Computed values

At the HSE06 on r²SCAN geometries level, an O atom (bonded to 2 In and 1 Ga at 1.84 to 2.04 Å) in a-InGaZnO₄ cooled at a rate of 3 × 10¹² K/s (pristine structure from quench run 1) (remark: such values missed their lab check; a learned potential made the glass) shows an electric quadrupole coupling constant C_Q of the O-17 nucleus of 5.48 MHz.